Q: What does DFT (PBE) give for ZrGe<sub>2</sub>N<sub>4</sub> [#160] (remark: doubtful)?
A: The harmonic mean of the directional hole effective masses is 1.278 m_0.

Q: What does LAK give for GaAl<sub>6</sub>PAs<sub>6</sub> [#44]?
A: The harmonic mean of the directional hole effective masses is 0.293 m_0.

Task: estimate the rSCAN result for AgBiSeTe [#160].
Answer: harmonic mean of the directional hole effective masses 0.288 m_0

Q: What does vdW-DF2 give for Ba<sub>3</sub>ZrTi<sub>2</sub>O<sub>9</sub> [#99] (under 15 GPa)?
A: The harmonic mean of the directional hole effective masses is 1.213 m_0.

Task: estimate the DFT (PBEsol) result for SnGe<sub>4</sub>SeTe<sub>4</sub> [#8] (biaxial ε<sub>∥</sub> = -1%, (010) plane) (remark: doubtful: the gap is so narrow that the bands may be inverted).
Answer: harmonic mean of the directional hole effective masses 0.059 m_0

Q: What does rVV10 give for GeSnBr4 [P4/nmm]?
A: The harmonic mean of the directional hole effective masses is 0.377 m_0.

Task: estimate the DFT (r2SCAN) result for La2ZnTiO6 [Fm-3m] (remark: doubtful).
Answer: harmonic mean of the directional hole effective masses 0.771 m_0

Task: estimate the DFT (PBE) result for Mg<sub>3</sub>ZnSi<sub>2</sub>O<sub>8</sub> [#166] (biaxial ε<sub>∥</sub> = +2.4%, (0001) plane).
Answer: harmonic mean of the directional hole effective masses 1.441 m_0, strain-induced change in total energy 11.98 meV per atom and average in-plane stress (tensile positive) 8.194 GPa